compound & space group & theory & theoretical smallest direct gap [eV] & theoretical electronic band gap E$_g$ with SOC included [eV] & theoretical minimum direct band gap with spin-orbit coupling [eV] \\
\hline
CsRb2SbSe4 & I-4 & HSE06 & 2.66 & 2.61 & 2.61 \\